Si(100) (2×1) surface with two H per dimer, one on each dimer atom, reaction Si-H* + GaMe3 → Si-GaMe2* + CH4 (ligand exchange on a hydrogen-ended surface), 1.18 nm² surface cell by transition-state theory on HSE06-D3(BJ)//r2SCAN+rVV10 (remark: not checked against measurements) -> log10 of the rate of crossing the barrier in s⁻¹ (from the gas at 1 Torr, per free site, 100 °C) -7.7, log10 of the rate of crossing the barrier in s⁻¹ (from the gas at 1 Torr, per free site, 200 °C) -6.0, log10 of the rate of crossing the barrier in s⁻¹ (from the gas at 1 Torr, per free site, 300 °C) -4.8, log10 of the rate of crossing the barrier in s⁻¹ (from the gas at 1 Torr, per free site, 400 °C) -4.0, log10 of the rate constant of crossing the barrier in s⁻¹ (from the adsorbed state, 100 °C) -2.1, log10 of the rate constant of crossing the barrier in s⁻¹ (from the adsorbed state, 200 °C) 1.0